Calculated properties

Calculations on monoclinic WHfVO6 in P2 with MACE-MPA-0 (machine-learned potential) (remark: doubtful: it relaxed to a cell whose proportions differ from the given one's by over 8%) yield an atomic volume of 23.0 Å³ per atom.

Calculations on tetragonal Na2MgSnSe4 in I-4 (at 1 GPa) with DFT (r2SCAN) yield an atomic volume of 27.8 Å³ per atom.